Calculated properties

With vdW-DF, we obtain for tetragonal strontium nickel manganese germanide SrNiMnGe2 (I-4m2) (lattice fixed to that of SrPdMnGe2) a net moment of 0.6 μB per atom.
With DFT-HSE06, we obtain for monoclinic niobium manganese sulfide NbMn2S6 (C2/m) a net moment of 0.8 μB per atom.
With DFT-r2SCAN, we obtain for orthorhombic intermetallic Zr2CrMnCo2 (Cmcm) (ε_biax = +3% in the (100) plane) (remark: doubtful: it relaxed to a cell whose proportions differ from the given one's by over 8%) a net moment of 1.2 μB per atom.
Calculations on monoclinic Mn3FeB3C (Pm) with TASK yield a net moment of 1.2 μB per atom.
Calculations on tetragonal uranium ruthenium antimonide URuSb2 (P4/nmm) with DFT-r2SCAN yield a net moment of 0.6 μB per atom.
With DFT-PBEsol, we obtain for orthorhombic hafnium titanium vanadium oxide Hf2TiVO8 (Pmm2) (ε = +1.6% along [010], all other strain components zero) a net moment of 0.1 μB per atom.
With rev-vdW-DF2, we obtain for alpha-titanium(III) chloride (lattice fixed to that of CrCl3) a net moment of 0.2 μB per atom.
With r2SCAN0, we obtain for rhombohedral sodium holmium oxide NaHoO2 (R-3m) a net moment of 1.0 μB per atom.
Calculations on L12 VPd3 (ε_[001] = +4.5%, uniaxial) with DFT-PBEsol yield a net moment of 0.3 μB per atom.
With DFT (LDA), we obtain for tetragonal intermetallic LaCoZn6 (P4/mmm) (remark: not the ground state; doubtful) a net moment of 0.1 μB per atom.
With DFT (LDA), we obtain for trigonal intermetallic NbMn8Co3 (P3m1) a net moment of 0.2 μB per atom.
With DFT (LDA), we obtain for cubic manganese iron rhodium germanide MnFeRhGe (F-43m) (ε_biax = -0.8% in the (111) plane) a net moment of 1.0 μB per atom.
Calculations on tetragonal intermetallic Sc4TiCd5 (P4/mmm) with WC yield a net moment of 0.1 μB per atom.
Calculations on monoclinic neptunium disilicide (NpSi2) (C2/c) (ε_biax = +3% in the (010) plane) with DFT-PBEsol yield a net moment of 0.0 μB per atom.
Calculations on monoclinic C16H28CuN2O2 (C2/c) (ε_biax = -1.5% in the (100) plane) with vdW-DF-cx yield a net moment of 0.0 μB per atom.
With HSE03, we obtain for Hf3Zr2MnGaSb2 (Amm2) (spins alternating (100) planes) a net moment of 0.0 μB per atom.